Calculated properties

[HISS] Pd₄InGaAl₄ (#12), 3 GPa: density of states within about 0.2 eV of the Fermi level = 0.201 states/eV per atom
[rVV10] MgWSe₄ (#15) (remark: without LO-TO splitting): top optical phonon = 285 cm-1
[WC] Li₂PdF₃Cl (#38): volume = 14 Å³/atom
[PET-OMAD-S (machine-learned potential)] SnGe₄C (#156) (remark: without LO-TO splitting): top optical phonon = 608 cm-1
[PET-OMat-S (machine-learned potential)] PbSnSSe (P2/m), -1.5% uniaxial strain along [100]: lowest optical phonon at the zone centre (negative if imaginary) = -64.60 cm⁻¹
[DFT-HSE06] TiNbNi₂Zn₂ (#164): bulk modulus = 159 GPa
[DFT-PBEsol] ScHfZnGa (#99): density of states within about 0.2 eV of the Fermi level = 0.355 states/eV per atom, mean Fermi velocity = 2.749 10⁵ m/s, shear modulus (Hill average) = 42.52 GPa, Young's modulus (Hill average) = 112.3 GPa, elastic constant C11 = 126.5 GPa, elastic constant C12 = 92.45 GPa
[vdW-DF] SrLaCdIn (#216): calculated band gap = 0.0 eV
[DFT-PBEsol] TeO3 (R-3c), +2.4% biaxial strain in the (0001) plane, other dimensions held: energy relative to the unstrained cell = 6.513 meV/atom, mean in-plane stress, positive in tension = 3.837 GPa
[DFT (LDA)] ordered MgS₀.₄Te₀.₆ (#119), +5.4% [110]/[001] shear strain: calculated band gap = 2.0 eV
[r2SCAN+SOC] MnCo (Pm-3m), +3.6% biaxial strain in the (110) plane: density of states within about 0.2 eV of the Fermi level = 0.825 states/eV per atom, largest spin moment on one atom = 3.182 μB, largest orbital moment on one atom, in size = 0.020 μB
[DFT-r2SCAN] InGa₃P₃Sb (#156), under biaxial strain of +0.8% in the (11-20) plane (remark: without LO-TO splitting): top optical phonon = 358 cm-1
[DFT-HSE06] Nb3Co2Cu (P-3m1), -2% uniaxial strain along [11-20]: density of states within about 0.2 eV of the Fermi level = 0.573 states/eV per atom, energy relative to the unstrained cell = 4.259 meV/atom, uniaxial stress, positive in tension = -4.775 GPa
[DFT-r2SCAN] LiAg₂Ga₃O₆ (#12): mean electronic relative permittivity = 4.581, long-wavelength refractive index (mean over directions) = 2.140
[DFT-r2SCAN] AgHfPd (#129) (remark: without LO-TO splitting): top optical phonon = 168 cm-1
[r2SCAN+rVV10] SrBi₂O₄ (#12), uniaxial [001] strain of -1%: volume = 18 Å³/atom
[r2SCAN+D3(BJ)] C4N6 (Cmce), at 4 GPa: lowest optical phonon at the zone centre (negative if imaginary) = 89.41 cm⁻¹
[DFT-PBEsol] Ta₄WRu (#123): resistivity times mean free path, ρλ (in the basal plane) = 9.246 10⁻¹⁶ Ω m², resistivity times mean free path, ρλ (along c) = 17.27 10⁻¹⁶ Ω m², Poisson's ratio (Hill average) = 0.343, longitudinal speed of sound in a polycrystal = 4.650 km/s, transverse speed of sound in a polycrystal = 2.271 km/s, elastic Debye temperature = 298.3 K
[DFT-PBEsol] Sc₂HfZn₆ (#191): elastic constant C33 = 134.9 GPa, elastic constant C44 = 62.61 GPa, Poisson's ratio (Hill average) = 0.229, longitudinal speed of sound in a polycrystal = 5.005 km/s, transverse speed of sound in a polycrystal = 2.967 km/s, elastic Debye temperature = 384.6 K
[rSCAN] K₂NaI₂Br (#71) (remark: doubtful: it includes the strain energy of another functional's geometry): energy of mixing from K2NaI3 and K2NaBr3 in the Immm structure = 7.552 meV/atom
[rVV10] VMo₂S₅Se (#156): density of states within about 0.2 eV of the Fermi level = 0.214 states/eV per atom, spin polarisation near the Fermi level = -60.46 %, shear modulus (Hill average) = 33.05 GPa, Young's modulus (Hill average) = 82.43 GPa, elastic constant C11 = 188.5 GPa, elastic constant C12 = 52.48 GPa
[vdW-DF2] Zr₂Ge (#129): volume = 22 Å³/atom
[DD-r2SCANH] Sr2Ca4TeSe5 (C2), +1.12% shear strain between [100] and [010]: calculated band gap = 3.5 eV
[r2SCAN+rVV10] Ti₂W₂Co₂CuPt (#69): volume = 14 Å³/atom